compound  symmetry  functional  result  observed
orthorhombic ScGe2  Cmcm, no. 63  DFT (r2SCAN)  volumetric mass density 5.72 g/cm^3; formation energy ΔE_cp relative to the most competing phases 20 meV atom⁻¹; crystal binding energy relative to isolated atoms 4.50 eV atom⁻¹; density of states at the Fermi level 0.37 per eV per atom  -
Ca3Al2P4  C2/c  r²SCAN+rVV10  volumetric mass density 2.49 g/cm^3; formation energy ΔE_cp relative to the most competing phases -35 meV atom⁻¹; crystal binding energy relative to isolated atoms 4.34 eV atom⁻¹  density = 2.474 g/cm³ (monoclinic, 200 K, calculated from X-ray cell)
CdSc2Se4  Fd-3m  r²SCAN+rVV10  volumetric mass density 4.86 g/cm^3; formation energy ΔE_cp relative to the most competing phases -3 meV atom⁻¹; crystal binding energy relative to isolated atoms 4.56 eV atom⁻¹  -
tetragonal Zr3S  P42/n, no. 86  r²SCAN+rVV10  volumetric mass density 6.63 g/cm^3; formation energy ΔE_cp relative to the most competing phases 31 meV atom⁻¹; crystal binding energy relative to isolated atoms 6.19 eV atom⁻¹; density of states at the Fermi level 0.62 per eV per atom  -
orthorhombic La2Ni2Zn  Immm, no. 71  BEEF-vdW  volumetric mass density 7.18 g/cm^3; density of states at the Fermi level 0.92 per eV per atom  -
hexagonal GeSb2Te4  R-3m  r²SCAN+U+rVV10  volumetric mass density 6.33 g/cm^3; formation energy ΔE_cp relative to the most competing phases 8 meV atom⁻¹  density = 6.467 g/cm³ (stable, layered, calculated from lattice parameters)
cubic HfTaV4  F-43m, no. 216  DFT (r2SCAN)  volumetric mass density 10.03 g/cm^3; formation energy ΔE_cp relative to the most competing phases 46 meV atom⁻¹; crystal binding energy relative to isolated atoms 5.51 eV atom⁻¹; density of states at the Fermi level 1.48 per eV per atom  -
Ag5Au3S4  P1  DFT (r2SCAN)  volumetric mass density 7.68 g/cm^3; crystal binding energy relative to isolated atoms 3.14 eV atom⁻¹  -
trigonal ZnS2O6F2  P-3, no. 147  DFT (r2SCAN)  volumetric mass density 2.93 g/cm^3; formation energy ΔE_cp relative to the most competing phases -48 meV atom⁻¹; crystal binding energy relative to isolated atoms 4.03 eV atom⁻¹  -
tetragonal Zn2Ga  I4/mmm, no. 139  r²SCAN+rVV10  volumetric mass density 7.07 g/cm^3; formation energy ΔE_cp relative to the most competing phases 60 meV atom⁻¹; crystal binding energy relative to isolated atoms 2.07 eV atom⁻¹; density of states at the Fermi level 0.22 per eV per atom  -
SrCaGe  P4/nmm  DFT (r2SCAN)  volumetric mass density 3.28 g/cm^3; formation energy ΔE_cp relative to the most competing phases 59 meV atom⁻¹; crystal binding energy relative to isolated atoms 3.26 eV atom⁻¹  -
orthorhombic Ta3AlC  Cmcm, no. 63  DFT (PBEsol)  volumetric mass density 13.24 g/cm^3; formation energy ΔE_cp relative to the most competing phases 25 meV atom⁻¹; density of states at the Fermi level 0.38 per eV per atom  -